DFT results

Task: estimate the WC result for CdZn2SeTe2 in No. 156 (+1.5% uniaxial strain along [11-20]).
Answer: cell volume per atom 28.0 Å³/atom

Q: What does LDA give for C18H10Cl2O2S2 in No. 2 (remark: doubtful)?
A: The reciprocal of the direction-averaged inverse hole effective mass is 5.981 m_0.

Q: What does HSE06 give for Ca2Pt2Pd2P3 in I-4m2?
A: The calculated band-gap energy is 0.00 eV.

Q: What does r²SCAN+SOC give for Hf3Ga3Al2 in Pmmm?
A: The cell volume per atom is 17.6 Å³/atom.

Q: What does r²SCAN+D3(BJ) give for C10H6S2 in No. 2 (at 4 GPa) (remark: without LO-TO splitting)?
A: The highest phonon wavenumber at q = 0 (without LO–TO splitting) is 3291 1/cm.

Task: estimate the HSE06 result for YScCO in No. 186 (on the lattice of YAlCO).
Answer: optical absorption threshold at 10 per micron 2.706 eV, reflectance R at λ = 589 nm 25.08 %, 589 nm refractive index 3.006, k (589 nm) 0.000, 193 nm refractive index 2.096 and k (193 nm) 0.746

Q: What does HSE06 give for Mn2SiSe4 in No. 121?
A: The net magnetization is 0.00 μB/atom.

Task: estimate the r²SCAN result for Fe3Co3Ni2 in Immm.
Answer: ΔHf -0.15 eV per atom

Q: What does HSE06 give for Ti3Si4C7 in R3m?
A: The calculated band-gap energy is 1.50 eV.

Task: estimate the PBEsol0 result for the strontium calcium iron nitride SrCaFeN2 in No. 12 (-2.25% uniaxial strain along [100]).
Answer: calculated band-gap energy 2.81 eV

Q: What does GGA-PBEsol give for intermetallic MnFe2Ni8 in No. 12 (+2.4% uniaxial strain along [100])?
A: The unit cell dimension a is 12.90 Å, the cell parameter along the b axis is 3.453 Å, the c-axis lattice parameter is 5.541 Å, the ρ is 8.885 g/cc, the mean nearest-neighbour (NN) spacing is 2.447 Å and the shortest center-to-vertex distance in the Fe coordination polyhedron is 2.435 Å.

Task: estimate the PET-MAD-S 1.6 (machine-learned potential) result for intermetallic V6AlSn in No. 143.
Answer: transverse sound velocity vt of the polycrystalline aggregate 2.440 km/s and Debye temperature (elastic) 336.9 K

Q: What does r²SCAN give for intermetallic TiMo2Al2 in No. 127?
A: The cell volume per atom is 15.5 Å³/atom.

Task: estimate the HSE06 result for the palladium titanium nickel germanide PdTiNi2Ge2 in No. 187.
Answer: cell volume per atom 13.7 Å³/atom

Q: What does PET-OMat-S (machine-learned potential) give for intermetallic YTiAu6 in No. 1 (P1 order with 67% unlike pairs)?
A: The B0 is 117 GPa.

Task: estimate the r²SCAN result for UCu2P2O10 in No. 12 (+1% biaxial strain in the (010) plane).
Answer: cell volume per atom 13.2 Å³/atom

Q: What does HSE06 give for CaLaAuSSe2 in Cmcm?
A: The calculated band-gap energy is 1.96 eV.

Task: estimate the GGA-PBEsol result for intermetallic Gd2Rh3Al in No. 166 (at 2.5 GPa).
Answer: volume change -1.690 %

Task: estimate the optPBE-vdW result for 1T-niobium disulfide.
Answer: B0 40 GPa
Measurements on NbS2 (phase not stated) find a bulk modulus of 57 GPa.

Q: What does MACE-MPA-0 (machine-learned potential) give for the calcium zinc oxide CaZn5O6 in No. 156?
A: The B0 is 112 GPa.

Task: estimate the WC result for Ge3SeTe2 in No. 139.
Answer: ΔHf -0.13 eV per atom

Q: What does r²SCAN give for intermetallic NiFeCo6 in No. 65?
A: The ΔHf is -0.02 eV per atom.

Q: What does r²SCANh give for the indium tungsten nitride InWN3 in No. 26?
A: The calculated Eg (direct) is 1.939 eV and the median optical excitation energy is 4.752 eV.

Task: estimate the GGA-PBEsol result for intermetallic Mn2Co2Al7 in No. 12 (-2% biaxial strain in the (001) plane) (remark: doubtful: this method may have relaxed the cell to another structure than the given one).
Answer: net magnetization 0.00 μB/atom